First-principles data

cubic yttrium oxide (#206), fluorine–calcium defect pair (F_O–Ca_Y), charge -1, spin 1/2, on the Y site with 6 O at a mean 2.28 Å, about C1 symmetry, nucleus: Y with 6 O at 2.24 to 2.38 Å, 3.82 Å from the atom with the most spin
functional: PBEsol on HSE06 geometries
remark: hardly checked against measurements for such a metal; the orbital term is left out, and may be large; the isotropic part lacks core polarization
isotropic HFCC of ⁸⁹Y: -25.8 MHz
A_dip(⁸⁹Y) (A∥ = A_iso + 2A_dip): -2.46 MHz